DFT results

Calculations on Zr₄Al(110) surface [I4/m] (d_slab = 19.8 Å) with r2SCAN meta-GGA yield a D(E) averaged from about 0.2 eV below to about 0.2 eV above EF of 1.267 states/eV per atom.
With r2SCAN meta-GGA, we obtain for a hafnium substitutional (HfAu) in fcc gold (1/27 substitution) a length of lattice vector a of 4.133 Å, a ⟨d⟩ from the doped site to its 12 NNs of 2.895 Å and an atomic volume change ΔΩ/Ω0 of 0.707 %.